First-principles data

zinc-blende ZnTe, hydrogen at an interstitial site neighboring substitutional chlorine on the tellurium site, most stable geometry for each charge state / hybrid DFT (HSE06) (remark: not checked against measurements) / change in defect formation energy at -1.5% volumetric strain under hydrostatic deformation, charge state 0 -13 meV / change in defect formation energy at +1.5% volumetric strain under hydrostatic deformation, charge state 0 8 meV / E_f(ε) − E_f(0) for charge state q = 0, biaxial strain ε = -2% in the (001) plane, most favorable orientation -201 meV / E_f(ε) − E_f(0) for charge state q = 0, biaxial strain ε = +2% in the (001) plane, most favorable orientation -72 meV / strain-induced shift in formation energy for the lowest-energy defect orientation, uniaxial stress along [110], -1% strain, q = 0 -71 meV / strain-induced shift in formation energy for the lowest-energy defect orientation, uniaxial stress along [110], +1% strain, q = 0 -21 meV
clean (0001) surface of cobalt, W atom (in F5W; bonded to 5 F, and to Co of the surface) of the adsorbed product of the step WF6 → WF5* + F*, adsorbed at a surface density of 1.19 × 10¹⁴ per cm² / RPBE ΔSCF on r²SCAN+rVV10 geometries (remark: its lab check passed, but had no case like this; its calibration, in a metal, may not carry over; the product may have lower forms; about the mean of a spin-split line; less sure for a transition metal in a compound) / W 4f7/2 BE (vs. EF, one-point calibration to experiment) 33.64 eV
tetragonal (P42/nmc) ZrO₂:Al with Al at a cation-site fraction of 12.5% and compensating V_O at an O-site fraction of 3.12%, polar-phase (001) in-plane lattice, ε∥ = +2%, this phase in its lowest-energy epitaxial orientation, single quasirandom Zr₂₈Al₄O₆₂ supercell / r²SCAN+rVV10 (remark: the tetragonal cell is distorted, and is tetragonal only on average) / unit-cell volume per cation site 34.32 Å3 / σ∥ (mean in-plane stress, tensile positive) 7.5 GPa
amorphous InGaZnO4 with 6.9 OH per nm², band of the skeletal bend at C bonded to three C and N (mixed with the rock of CH3 bonded to C; the highest in wavenumber of 3 such; one mode per cell) at the reacting site before the step O-SiH2(NHtBu)* + H2O → O-SiH2(OH)* + tBuNH2 (earlier: SiH2(NHtBu)2 binds at O-H and loses NHtBu as tBuNH2), 1.2 nm² cell / DFT-PBEsol (remark: not checked against measurements; one small patch, and a learned potential made the glass; rough, from few k-points) / sum of the two in-plane components of the infrared intensity per cell 6.6 km/mol
Si(110), with one H on each top Si atom, etch step (*Si)SiCl3 → *SiCl + SiCl2(g) (SiCl2 leaving; once the site has reacted with 2 HCl), 1.25 nm² cell / transition-state theory on HSE06-D3(BJ)//r²SCAN+rVV10 with a CCSD(T) cluster correction (remark: r2SCAN+rVV10 missed its lab check on barriers; a higher saddle may lie on the way; a lower path may exist; other bonds change too) / barrier-crossing rate constant at 25 °C, expressed as log10(k/s⁻¹) 0.2 / barrier-crossing rate constant at 250 °C, expressed as log10(k/s⁻¹) 5.6 / barrier-crossing rate constant at 600 °C, expressed as log10(k/s⁻¹) 8.4
gaseous Ti(CH2Ph)Cl3⁻, doublet, anion of: (benzyl)trichlorotitanium / ωB97X-D3(BJ) / ZPE 3.291 eV
V_O defect in the vicinity of the interface between a-Al₂O₃ and the (001) surface of SnO, 1.7 Å into the amorphous Al2O3 from interface 1, total charge 0, reaction: the O vacancy + H2 → 2 H on its cations / r²SCAN+rVV10 (remark: one path at one site in one model; not checked against measurements) / initial-state energy relative to the isolated neutral site and gas-phase H₂ -0.12 eV / ΔETS vs. neutral site + H₂(g) 0.65 eV / FS energy referenced to the separated reactants, neutral site and gas-phase H₂ -0.92 eV
Ga₂O₃(010) (β phase) with a hydroxylated surface of 5.8 terminal and 5.8 bridging OH per square nanometre, etch step *Ga + *OH + HBr(g) → *Ga-Br + H2O(g) (HBr turning OH into H2O), cell area 1.37 nm² / HSE06-D3(BJ)//r²SCAN+rVV10 (remark: not checked against measurements) / initial-state adsorption energy Ead (negative for binding) -0.40 eV / reaction energy ΔEr (free reactants → free products) -0.21 eV / ΔE_rxn (separated reactants → separated products, best site found) -0.87 eV / E(adsorbed products) − E(separated reactants) -1.47 eV
rutile titanium dioxide, substitutional fluorine on the oxygen site neighboring substitutional fluorine on the oxygen site, charge 0, spin 1, about C2 symmetry, nucleus: O with 3 Ti at 1.87 to 2.02 Å, 2.02 Å from the atom with the most spin, mean of 2 alike / DD-PBE0 on HSE06 geometries (remark: the sign means little, as η is near 1) / nuclear quadrupole coupling constant of ¹⁷O 1.17 MHz
initially clean m-ZrO₂(001) with 8.4 HF/nm² adsorbed (rearranged structure), removal of one surface atom as H2O(g), 1.07 nm² supercell / r²SCAN+rVV10 (remark: not checked against measurements; a rebuilt layer, which a real surface needn't reach; an upper bound) / lowest removal energy found among the sites, with any ligands supplied by the surface 1.02 eV
isolated Pb atom on substrate-free 1H-WS₂ single layer with a same-side S vacancy pair on nearest-neighbour sites of the upper face / rev-vdW-DF2 on r²SCAN+rVV10 geometries (remark: not checked against measurements; assumes that the spin changes freely) / through-layer migration barrier for an atom landing on the upper face, relative to its landing site 6.86 eV / out-of-plane diffusion barrier across the sheet from the bottom side, from the landing site 5.33 eV
amorphous 2:1:3 indium-gallium-zinc oxide, Zn atom (bonded to 4 O; 2.91 Å from the defect) at interstitial H (charge +1; as a hydroxyl; nearest metals In at 2.5 Å, In at 2.7 Å, In at 2.8 Å, Zn at 2.9 Å and Zn at 3.1 Å) / DFT (r2SCAN) (remark: not checked against measurements; a learned potential made the glass; without the cell's charged background, about 0.2 eV higher per unit of positive charge; with the core hole its sign may differ) / initial-state Zn 1s core-level shift (CLS) from the mean Zn binding energy in the defect-free film 0.08 eV / Zn 1s BE shift (initial state only, same atom, defective minus pristine) -0.07 eV
bare RuAl(110), Ni atom (bonded to 4 C, and to 2 Al and 2 Ru of the surface) of intact adsorbed NiCp2, coverage 1.00 per nm² / r²SCAN on r²SCAN+rVV10 geometries (remark: partly dissociated, with a bond stretched by over 18%) / ground-state QTAIM charge of Ni -0.22 e / final-state partial charge on Ni from Bader analysis, including the charge of the core hole 0.02 e / core-hole-induced increase in the adsorbate's Bader electron count (overestimates CT) 0.76
single Sn atom on free-standing monolayer 1H-MoSe₂ with one Se of the top layer substituted by O, at the energy maximum along the penetration reaction coordinate / r²SCAN+rVV10 / atom height above the monolayer mid-plane -0.97 Å / Bader charge of Sn 0.75 e / Hirshfeld magnetic moment of Sn 0.00 Bohr magnetons / net magnetic moment (spin) 0.0 Bohr magnetons / nearest-neighbour Sn–Se distance 2.41 Å / nearest-neighbour Sn–Mo distance 2.53 Å
α-cristobalite SiO2(101) with 4.9 single silanols per nm², reaction O-H* + BCl3 + NH3 → O-BCl2* + NH3·HCl (first ligand exchange), 1.63 nm² cell / HSE06-D3(BJ)//r²SCAN+rVV10 with a CCSD(T) cluster correction (remark: r2SCAN+rVV10 missed its lab check on barriers; a higher saddle may lie on the way; the saddle covers only a later part of the step; the saddle covers only part of the step) / activation barrier for the reverse reaction, starting from the adsorbed products 0.01 eV
gaseous Y(allyl)3, name: tris(allyl)yttrium / PBE0-D3(BJ)//ωB97X-D3(BJ) (remark: not checked against measurements) / vertical ionization energy 7.11 eV / first adiabatic ionization energy 6.96 eV / electron affinity (adiabatic) 0.42 eV / vertical detachment energy (VDE) of the anion 0.54 eV
(111) face of bare aluminum, ordered monolayer of the alkyne C6H10 (R-C≡CH → RCC* + ½ H2, R = butyl), grafting density 3.63 molecules/nm², 1 per simulation cell / r²SCAN+rVV10 on rev-vdW-DF2 geometries (remark: not checked against measurements) / work function of the unfunctionalized surface 4.17 eV
GaAs(110) clean surface, reaction Ga(CH3)3(g) → Ga(CH3)2* + CH3* (dissociative adsorption; Ga(CH3)2 goes to the Sb atom and CH3 to the Ga atom) at two bonded surface atoms (bare Ga and bare Sb), 1.35 nm² supercell / r²SCAN+rVV10 (remark: this method missed its lab check on barriers) / energy barrier measured from the adsorbed state 0.22 eV / relative energy of the transition state (zero = separated reactants) -0.65 eV / barrier for the reverse reaction 0.55 eV / Ea,overall (largest energy increase from any state to a later one) 0.22 eV
one Mn interstitial in carbon-doped oxide (SiCOH) with one in four bridges being CH₂, charge state 0, averaged over cells / DFT (r2SCAN) (remark: not checked against measurements; the glass is a bond-switching model; a lower path may be missing) / ΔE‡ for 10 Å migration from the lowest-energy site 2.30 eV
ZnSnO₃ glass, reaction Zn-O + H2 → Zn-H + H-O of one molecule with one Zn-O bond, for one 1.99 Å bond chosen as representative, with 4 O around the Zn under attack and 4 Zn around the leaving O, at 90°, 109° and 113° to the bond / PBE0-D3(BJ) on r²SCAN+rVV10 geometries (remark: a learned potential made the glass; reducing the cations instead may be far more favourable; a higher saddle may lie on the way) / computed Eg(Γ) at the transition state 2.69 eV
the gas-phase dissociation TaCl3(OiPr)2⁺ → TaCl3(OiPr) + OiPr⁺ (rearranged) / ωB97M-V//ωB97X-D3(BJ) (remark: not checked against measurements) / dissociation energy (T = 0 K) 0.66 eV
beta-Si3N4 [P63/m], Mg on Si's site next to Ti on Si's site, charge -1, C1 symmetry, local vibrational mode: the 3rd highest of 4, mostly of atoms other than the defect's Mg, in a phonon gap / DFT (r2SCAN) (remark: its lab check passed, but had no case like this) / ²⁴Mg → ²⁶Mg isotope shift of the harmonic frequency (defect Mg atom substituted) -0.9 cm⁻¹
amorphous 2:3:1 indium-gallium-zinc oxide, Ga atom (neighbours O at 1.83, 1.87, 1.93, 2.03 and 2.09 Å; nearest metal Ga at 3.01 Å; 2.85 Å from the defect) at interstitial H (charge +1; as a hydroxyl; nearest metals Ga at 2.6 Å, Ga at 2.6 Å, In at 2.7 Å, Zn at 2.8 Å and Ga at 2.8 Å) / r²SCAN ΔSCF (remark: not checked against measurements; a learned potential made the glass; includes a lasting rearrangement of the glass; without the cell's charged background, about 0.2 eV higher per unit of positive charge) / ΔEB(Ga 2p) with respect to the pristine-film Ga average -0.02 eV
NbN [P-6m2], Cl migration by the interstitial mechanism, at rest Cl takes a site of N and pushes that atom out, at the highest saddle for diffusion in three dimensions, Cl next to 1 N and 1 Nb, host N displaced off the lattice sites / DFT (r2SCAN) / shortest Cl-N interatomic distance 1.71 Å / shortest Cl-Nb interatomic distance 2.13 Å / Cl offset from the closest perfect-lattice N position (a vacancy) 1.09 Å / jump length λ of the chlorine atom 1.05 Å